DFT results

r²SCAN, with HSE06's ε∞ run on monoclinic Ba2InUS6 in P21/c finished: εs = 18.6
r2SCAN run on monoclinic Al2O3 (aluminum oxide) in Cm finished: εs = 7.3 [experimental value: Al2O3 (α, R-3c): static permittivity 9.7]
r²SCAN+U, with PBEsol+U's ε∞ run on rhombohedral FeRh3O6 in R3 finished: εs = 23.1
r²SCANh run on orthorhombic Ti2PoO6 in Pbcn finished: εs = 120.3